Computed values

Ta2MoSi6 [C222, #21] | DFT-PBEsol | formation energy -0.56 eV atom⁻¹
Mo2GaC MAX phase | SCAN+rVV10 | formation energy -0.12 eV atom⁻¹